{"compound": "Ta5Si3", "space_group": "Fmmm, no. 69", "system": "Si-site Al (Al_Si) (10-fold site), 1/12 substitution", "method": "r2SCAN meta-GGA", "DOS within ~0.4 eV of E_F [states/eV per atom]": 0.309}
{"compound": "Ta2NbW13", "space_group": "Amm2, no. 38", "method": "DFT (PBEsol)", "DOS within ~0.4 eV of E_F [states/eV per atom]": 0.415, "ΔH_mix relative to Ta3W13 (Amm2) and Nb3W13 (Amm2) [meV/atom]": -1.778}
{"compound": "ordered Mn5Ge1.5Si1.5", "space_group": "P-62m, no. 189", "system": "neutral Ge on the Si site (Ge_Si), supercell of 32 atoms", "method": "DFT (PBEsol)", "DOS within ~0.4 eV of E_F [states/eV per atom]": 0.924, "spin polarization P close to the Fermi level [%]": 2.45, "total spin moment m_s of the cell [μ_B]": 45.81, "largest single-site spin moment (m_max) [μ_B]": 2.814}
{"compound": "Rh6PtGa", "space_group": "C2/m, no. 12", "system": "neutral Ga on the Pt site (Ga_Pt), supercell of 32 atoms", "method": "HISS", "DOS within ~0.4 eV of E_F [states/eV per atom]": 0.627}
{"compound": "Ca2Mg3Zn", "space_group": "R-3m", "method": "HSE06 hybrid DFT", "DOS within ~0.4 eV of E_F [states/eV per atom]": 0.540}
{"compound": "B2 MnRh", "system": "neutral vacant Mn site (Va_Mn), supercell of 32 atoms", "method": "DFT-LDA", "DOS within ~0.4 eV of E_F [states/eV per atom]": 0.947, "spin polarization P close to the Fermi level [%]": 58.50, "total spin moment m_s of the cell [μ_B]": 57.58, "largest single-site spin moment (m_max) [μ_B]": 3.242}
{"compound": "WRh3", "space_group": "C2/m, no. 12", "method": "SOGGA", "DOS within ~0.4 eV of E_F [states/eV per atom]": 0.734}
{"compound": "La2Au3ZnGa4", "space_group": "P-4m2, no. 115", "system": "Ga-site Ge (Ge_Ga) (site 1 of 3), 1/16 substitution", "method": "r2SCAN+SOC", "DOS within ~0.4 eV of E_F [states/eV per atom]": 0.413}
{"compound": "BaAu3In3", "space_group": "Pmmn, no. 59", "method": "r2SCAN meta-GGA", "DOS within ~0.4 eV of E_F [states/eV per atom]": 0.374}
{"compound": "Hf2WIrO8", "space_group": "Cmm2, no. 35", "system": "neutral vacant Hf site (Va_Hf) (site 1 of 2), supercell of 24 atoms", "method": "HSE06 hybrid DFT", "remark": "doubtful: the run may have ended in a false, metastable or unconverged electronic or spin state", "DOS within ~0.4 eV of E_F [states/eV per atom]": 0.272}
{"compound": "Ni5Cu7", "space_group": "Pmm2", "system": "neutral Ni vacancy (site 2 of 5), 48-atom cell", "method": "DFT (PBEsol)", "DOS within ~0.4 eV of E_F [states/eV per atom]": 0.990, "spin polarization P close to the Fermi level [%]": -21.18, "total spin moment m_s of the cell [μ_B]": 4.394, "largest single-site spin moment (m_max) [μ_B]": 0.392}
{"compound": "Ir3Ni7", "space_group": "C2/m, no. 12", "system": "neutral interstitial H (H_i), supercell of 30 atoms", "method": "r2SCAN meta-GGA", "DOS within ~0.4 eV of E_F [states/eV per atom]": 1.512}
{"compound": "YPd2Si2", "space_group": "I4/mmm, no. 139", "system": "Pd-site Pt (Pt_Pd), with 25% platinum", "method": "TASK", "DOS within ~0.4 eV of E_F [states/eV per atom]": 0.430}
{"compound": "Pd3AgCu2", "space_group": "P4/mmm, no. 123", "system": "neutral vacant Cu site (Va_Cu), supercell of 24 atoms", "method": "rev-vdW-DF2", "remark": "doubtful", "DOS within ~0.4 eV of E_F [states/eV per atom]": 1.211}
{"compound": "TlCoF6", "space_group": "R-3, no. 148", "system": "Tl-site Ge (Ge_Tl), 1/4 substitution", "method": "vdW-DF2", "remark": "doubtful: the run may have ended in a false, metastable or unconverged electronic or spin state", "DOS within ~0.4 eV of E_F [states/eV per atom]": 0.590, "spin polarization P close to the Fermi level [%]": -37.81, "total spin moment m_s of the cell [μ_B]": 11.49, "largest single-site spin moment (m_max) [μ_B]": 2.565}
{"compound": "Pt5Cu7", "space_group": "C2/m", "method": "DFT (PBEsol)", "DOS within ~0.4 eV of E_F [states/eV per atom]": 0.681}